Task: estimate the r2SCAN+rVV10 result for Pca2₁ HfO2 with 6.25% Ca on cation sites, compensated by vacancies on 3.12% of O sites (stress-free boundary conditions, one quasirandom Hf30Ca2O62 simulation cell, whole-cell polarization switching that swaps polar and spacer layers) (remark: not checked against measurements).
Answer: ferroelectric switching barrier 67.6 meV per formula unit, E_reversed − E_initial (dopants fixed in place) 44.2 meV per formula unit and spontaneous polarization Ps (half the switched charge along c) 46.8 μC/cm2